Simulation summary

crystal; symmetry; system; method; result
Pb3SnSiSe7; P63; -; r2SCAN; "calculated density 6.59 g cm⁻³; formation energy with respect to competing phases 31 meV per atom; energy of cohesion 3.40 eV atom⁻¹"
Ni1 P3 Si2; P1; spin-unpolarized; r2SCAN; "calculated density 3.37 g cm⁻³; energy of cohesion 4.32 eV atom⁻¹; D(EF) 0.127 per eV per atom"